| compound | space group | system | theory | remark | result |
|---|---|---|---|---|---|
| antimony tritelluride | R3̄m, No. 166 | sheet, 2-layer | DFT (LDA) | - | cleavage energy Ecl 0.36 J m-2 |
| Ga₆P₂As₃Sb | Cm, No. 8 | - | DFT-HSE06 | - | theoretical energy band gap 0.85 eV |
| SnSi5C4Ge2 | P3m1 | P substituting for Ge (3-fold site), 12.5% P | PBE+D3 | - | D(E) averaged from about 0.4 eV below to about 0.4 eV above EF 0.183 states/eV per atom |
| Zr₂CN | P4/mmm, No. 123 | - | DFT-r2SCAN | - | D(E) averaged from about 0.2 eV below to about 0.2 eV above EF 0.232 states/eV per atom; average electron speed at the Fermi level 8.618 10⁵ m/s |
| GaAl₅P₆ | C222, No. 21 | neutral missing P atom (v(P)) (next to 3 Al and 1 Ga), relative to the pure elements, supercell of 24 atoms | DFT-PBE | - | defect formation enthalpy ΔHf 3.88 eV |
| Mg3SSeTe | Imm2 | (100) surface, 10.7 Å film | DFT-PBEsol | - | ionization potential 5.51 eV |
| Sc3Al2N5 | C2/m | neutral N vacancy (next to 1 Al and 5 Sc), 30-atom cell, from the pure elements | DFT-r2SCAN | doubtful: it includes the strain energy of another functional's geometry | defect formation enthalpy ΔHf 4.35 eV |
| (010)-oriented Hf₃TiN₂ surface | Amm2, No. 38 | slab thickness = 7.5 Å | revPBE | - | D(E) averaged from about 0.2 eV below to about 0.2 eV above EF 0.860 states/eV per atom |
| Cr3Si-type Nb₃Si | - | neutral missing Nb atom (v(Nb)), Nb-rich environment, 32 atoms per supercell | DFT-PBE | - | defect formation enthalpy ΔHf 1.96 eV |
| GeSb₂Se₂Te₂ | R3m, No. 160 | sheet, 1 layer thick | r2SCAN+rVV10 | doubtful | ionization potential 5.97 eV |
| (112̄0)-oriented PbCdSTe surface | R3m, No. 160 | slab thickness = 8.5 Å | RPBE | - | electron affinity (EA) 3.37 eV |
| MgLaTl | P6̄2m, No. 189 | - | DFT-PBEsol | - | theoretical energy band gap 0.00 eV |
| Ni | Fm-3m | (111) surface, 12.0 Å film | DFT-PBEsol | - | mean nearest-neighbour distance 2.434 angstrom; separation of the film's two opposite outermost atomic planes 9.940 angstrom; smallest interatomic separation 2.427 angstrom |
| TiWN | Cm, No. 8 | - | PET-MAD-S 1.6 (machine-learned potential) | - | Hill shear modulus 109.8 GPa; Young's modulus (Voigt–Reuss–Hill average) 288.6 GPa; νH 0.314 |
| CoNiAl₂ | Pmma, No. 51 | - | MEAM (force field) | - | frequency of the lowest Γ-point optical mode (negative values denote imaginary frequencies) 101.5 cm-1 |
| (110)-oriented TiTaRu₂ surface | P4/mmm, No. 123 | slab thickness = 8.8 Å | LDA (VWN) | doubtful: it includes the strain energy of another functional's geometry | specific surface energy 2.69 J m-2 |